DFT results

Crystal; Case; Theory; Remark; Isotropic ²⁷Al hyperfine coupling a [MHz]; Axial ²⁷Al hyperfine coupling b (A∥ = a + 2b) [MHz]
sapphire (Al2O3); Mo substitutional on Al (MoAl), charge 0, spin 3/2, about C3 symmetry, nucleus: Al with 6 O at 1.85 to 2.00 Å, 3.53 Å from the atom with the most spin, mean of 3 alike; HSE06; the isotropic part lacks core polarization; 5.34; 0.71
AlN; complex of a Ge substitutional on Al and a Ge substitutional on Al (GeAl–GeAl), charge +1, spin 1/2, about Cs symmetry, nucleus: Al with 4 N at 1.87 to 1.89 Å, 3.17 Å from the atom with the most spin, mean of 2 alike; r2SCAN on HSE06 geometries; "this charge is never the stable one; the isotropic part lacks core polarization"; -8.90; -0.30